## O vacancy with added H near the amorphous SiO$_{2}$/amorphous InGaZnO$_{4}$ interface (model 2), z = 0.4 Å into amorphous SiO$_{2}$, with z = 0 at interface 1
HISS results
remark: one site in one model; not checked against measurements
detachment energy of hydrogen as a free atom, with the charge state staying at -1: 2.76 eV

## TiN (space group Fm-3m), C trapped at a vacancy of N, C next to 6 Ti
DFT-r2SCAN results
closest C-Ti contact: 2.10 Å
distance from C to the nearest ideal N lattice site (vacant): 0.00 Å

## niobium nitride (space group Fm-3m), relaxed [100] tensile loading at a fixed hydrostatic pressure of −2 GPa, stress and strain measured from equilibrium at that pressure
DFT-r2SCAN results
remark: in r2SCAN the structure is unstable, or nearly so, even before it's strained
volumetric strain at a tensile strain of 15%: 9.4 %

## the reaction N2O* → N2* + O* on Mo(110) precovered with 2.3 (EtCp) per nm², 1.75 nm² cell
r2SCAN+rVV10//rev-vdW-DF2 results
remark: not checked against measurements; an adsorbed state may be short-lived; it may split as it lands
surface reaction energy ΔE, each adsorbate in its own cell: -3.04 eV

## TiAlN$_{2}$ (space group I4$_{1}$/amd), Pd hopping between interstitial positions, alloy with an ordered atomic arrangement
DFT-r2SCAN results
remark: not checked against measurements
E$_{m}$ along [100]: 1.74 eV
migration barrier in all three dimensions: 1.92 eV
highest saddle-point energy along the Pd diffusion path relative to bulk Pd: 10.89 eV

## pristine (-111) facet of m-HfO$_{2}$, C atom (in C9H24HfN3; bonded to 3 H and N; C-N 1.48 Å; one of 2 alike) of the adsorbed product of the step Hf(NEtMe)4 → Hf(NEtMe)3* + NEtMe*, adsorbed at a surface density of 0.76 × 10¹⁴ per cm²
r2SCAN ΔSCF on r2SCAN+rVV10 geometries results
remark: not checked against measurements; the product may have lower forms
C 1s core-level shift (CLS) vs. C bonded to 3 H and N in gas-phase TEMAH, averaged over 4 such atoms: -0.05 eV
initial-state effect on the C 1s CLBE shift, referenced to C bonded to 3 H and N in Hf(NEtMe)4 vapor, mean over 4 such atoms: 1.03 eV
C 1s core-level shift, final-state (screening) term, referenced to the average over 4 C bound to 3 H and N in gaseous TEMAH: -1.08 eV

## P on Si's site with added H near the interface of nitrided SiO2 on the polar faces of 4H-SiC, depth 3.3 Å into 4H-SiC measured from interface 1, the (0001) Si face of 4H-SiC facing nitrided SiO$_{2}$
HISS results
remark: one site in one model; not checked against measurements
detachment energy of hydrogen as a free atom, with the charge state staying at +1: 0.63 eV
energy cost of removing the bound H as a free atom with E$_{F}$ at mid-gap of 4H-SiC: 0.63 eV

## the aqueous cleavage of the Al-N bond of AlCl2(H2O)-NHAl(OH)2(H2O) (a cluster model of AlN) by OH⁻, 3 further explicit waters, etchant at 1 mol/L, hydrolysis
ωB97M-V/SMD//B3LYP-D4 results
remark: this method missed its lab check; the metal has fewer neighbors than in many solids, so may react far more easily than its film; the metal may hold too few waters; ωB97M-V's barriers on metals are below measured ones; forms with a further bridge, which can be much lower, were left out
Gibbs energy of activation at 25 °C taken as the largest increase from the reactants or any preceding minimum: 38.7 kJ mol⁻¹
log10 k (Eyring, per bond, k in s⁻¹, 25 °C, 1 M etchant): 6.0

## A-type lanthanum oxide, Cu-for-La substitution ($\mathrm{Cu_{La}}$), charge +1, spin 1/2, about C1 symmetry, nucleus: Cu with 4 O at 1.84 to 1.88 Å and 2 La at 3.21 Å, part of the defect, 3.65 Å from the atom with the most spin
DFT-HSE06 results
remark: not checked against measurements; a lower, rearranged state exists
C$_{Q}$(⁶³Cu): 75.7 MHz
electric field gradient asymmetry parameter: 0.10

## amorphous InGaZnO$_{4}$ with a surface OH density of 6.9 nm⁻², band of the O-H stretch of OH bonded to Al and In (one mode per cell) at the reacting site after the step O-H* + O-AlCl2* → (O)2AlCl* + HCl (earlier: AlCl3 monomer binds at O-H and loses Cl as HCl), simulation cell of 1.2 nm²
DFT-PBEsol results
remark: such values missed their lab check in r2SCAN+rVV10; one small patch, and a learned potential made the glass; other bonds also changed, which the equation doesn't show; the product may have lower forms
vibrational frequency in the harmonic approximation: 3707 1/cm

## gas-phase formation of CH$_{3}$B(CH$_{3}$)PH$_{2}$ and CH$_{4}$ from B(CH$_{3}$)$_{3}$ and PH$_{3}$ by protonolysis
ωB97X-D3(BJ) results
ΔS of reaction at 1 bar and 298 K: -1.9 J/(mol K)
ΔZPE of reaction: 6.7 kJ mol⁻¹

## second transition state in the aqueous oxidation of the Si-H bond of SiH2(SiH3)-H (a cluster model of silicon) by H2O2 with NH3, 3 further explicit waters, etchant at 1 mol/L, its parts already together, multistep oxidation; at this point: H-O forms, Si-H breaks and O-O breaks
B3LYP-D4/C-PCM results
length of the Si–H bond to the leaving group: 1.618 Å
unsigned wavenumber of the imaginary mode: 628 1/cm

## clean Al(111), band of the bend of CH bonded to two C (mixed with the C-C stretch of CH bonded to two C; the 4th highest in wavenumber of 6 such; one mode per cell) at the reacting site after the step RuCp2 → Ru(C5H5)* + C5H5*, simulation cell of 1.1 nm²
rev-vdW-DF2 results
remark: such values missed their lab check in r2SCAN+rVV10; the product may have lower forms
vibrational frequency in the harmonic approximation: 978 1/cm

## monoclinic gallium oxide, Ce-for-Ga substitution ($\mathrm{Ce_{Ga}}$), q = +1 defects on Ga(oct) sites at 1E20/cm³, excl. free-carrier scattering
PBEsol (partly with r2SCAN force constants) + T-matrix and Boltzmann transport results
remark: the same calculation in r2SCAN missed its lab check on dopants that give free carriers; the defect's scattering is probably a little low; the longest shear waves are probably too slow
mode-averaged phonon-defect scattering rate at 1 THz with only the interatomic force constants (IFCs) perturbed: 0.85 ns⁻¹

## As vacancy close to the GaAs(110)/HfO$_{2}$ interface, interface 1, upper (110) surface of GaAs adjoining HfO$_{2}$: site 5.0 Å within GaAs, bonded to 4 Ga
DFT-HSE06 results
remark: one site in one model; a metastable level; this method missed its lab check; includes rebonding
optical (vertical) defect level for charge +1 → 0, referenced to the valence band edge of GaAs: 1.24 eV
energy gained by relaxing the defect in charge state 0 from the geometry of charge state +1: 0.45 eV
optical (vertical) defect level for charge 0 → +1, referenced to the valence band edge of GaAs: 0.36 eV
energy gained by relaxing the defect in charge state +1 from the geometry of charge state 0: 0.43 eV
configuration-coordinate difference ΔQ between the +1 and 0 charge states: 6.0 amu^½ Å

## Mn in place of Si at the (131) twin boundary in C54-phase TiSi$_{2}$, solute loading 1.37 atoms nm⁻², a the shortest axis, c the longest
r2SCAN + Landauer transport results
remark: this method missed its lab check on pure metals' clean boundaries; what a magnetic solute adds depends strongly on the functional; may not be converged
excess specific resistance relative to the clean boundary: -0.090 fΩ m²
resistance-area product: 1.85 fΩ m²
mean probability of electron backscattering at the interface: 53.6 %
conductance per area from the Landauer formula: 0.2894 ×10¹⁵ S/m²

## bare θ-TaN(0001), ending in Ta, Cl atom (bonded to 3 Ta of the surface; one of 3 alike) of reacted MoCl5 (split into Cl2Mo (on Ta) and 3 × Cl (on Ta)), adsorbed at a surface density of 1.12 × 10¹⁴ per cm²
PBEsol ΔSCF on r2SCAN+rVV10 geometries results
remark: its lab check passed, but had no case like this; the surface is metastable, as it has a lower form; other products may be lower
BE(Cl 2p3/2) relative to the Fermi edge with single-line experimental calibration: 200.24 eV

## perovskite CaTiO3 with 1 Zn for Ca in 8 formula units, stress-free, space group Pm, pseudocubic axes a ≤ b ≤ c
r2SCAN+rVV10 results
remark: this method missed its lab check; the perovskite cell's tilts and polarity may come from its cation order; the cell is polar, so this may be a frozen ferroelectric's response
soft-mode frequency along the a axis: 121 1/cm
ω$_{soft}$ (E ∥ b): 111 1/cm
frequency of the soft mode polarized along c: 150 1/cm
relative contribution of the soft mode to the lattice dielectric constant along a: 0.40
fraction of the b-axis ionic permittivity due to the soft mode: 0.12
proportion of the ionic dielectric response along c arising from the soft phonon: 0.13

## the first transition state in the aqueous cleavage of the Si-O bond of SiF3-OGa(OH)2(H2O) (a cluster model of a silicate of Ga) by H3PO4, 3 further explicit waters, etchant at 1 mol/L, associative path; at this point: Si-O forms
ωB97M-V/SMD//B3LYP-D4 results
WBI of the Si–O bond to the leaving group: 0.84
intrinsic atomic orbital partial charge on the central silicon atom: 2.04 e
q$_{IAO}$(leaving O): -1.01 e
Wiberg index for the partially formed Si-O bond: 0.23

## clean wurtzite ZnO(10-10), Cl atom (bonded to Mo, and to Zn of the surface) of intact adsorbed MoO2Cl2, adsorbed at a surface density of 0.75 × 10¹⁴ per cm²
r2SCAN+rVV10 results
remark: partly dissociated, with a bond stretched by over 18%; at best metastable, as a reacted form is lower
d_Cl-Mo: 2.73 Å
Cl(adsorbate)-Zn(surface) bond distance: 2.25 Å
z coordinate relative to the highest non-hydrogen atom of the slab without adsorbate: 2.0 Å

## nickel monoaluminide (space group Pm-3m), Ir-for-Ni substitution ($\mathrm{Ir_{Ni}}$)
RPBE on r2SCAN geometries results
remark: not checked against measurements
dissolution energy of Ir with elemental bulk Ir and Ni as reference states: -0.42 eV

## O vacancy with added NH near the a-Al$_{2}$O$_{3}$/a-In$_{3}$GaZn$_{2}$O$_{8}$ interface, z = 0.4 Å into amorphous In$_{3}$GaZn$_{2}$O$_{8}$, with z = 0 at interface 1
TASK results
remark: one site in one model; shallow levels aren't counted; the passivant doesn't stay bonded at the defect; includes a wider rearrangement of the stack; a more oxidized form may be more stable
stable charge state at the VBM of amorphous In$_{3}$GaZn$_{2}$O$_{8}$: 6 e

## fluorinated monoclinic HfO$_{2}$(-111) surface at a F coverage of 18.3 nm⁻², reaction Hf* + 4 F* + N2H4(g) → Hf vacancy + HfF4(N2H4)(g) at a top Hf atom (originally bonded to 6 F; already out on the surface, 6.3 Å from its lattice site), for a reconstructed variant of the surface, lateral cell area 1.31 nm²
RPBE//r2SCAN+rVV10 results
remark: not checked against measurements; the surface has many rebuilt forms, and lower ones may exist; the surface is metastable, as it has a lower form
overall reaction energy, normalized per atom removed: 0.23 eV

## amorphous 10:1:1 indium-gallium-zinc oxide, O atom (neighbours In at 2.05 Å (which has 5 O), In at 2.09 Å (5 O), In at 2.18 Å (5 O); 2.56 Å from the defect) at an O vacancy holding one H (charge +1; as H on metal; the missing O was bonded to 3 In and 1 Ga; nearest metals Ga at 1.8 Å, In at 2.2 Å, In at 2.5 Å, In at 2.8 Å and In at 3.6 Å)
LAK ΔSCF on r2SCAN geometries results
remark: not checked against measurements; a learned potential made the glass; the structure isn't a minimum in HSE06; without the cell's charged background, about 0.2 eV higher per unit of positive charge
O 1s core-level binding energy shift relative to the O average in the defect-free film: 0.07 eV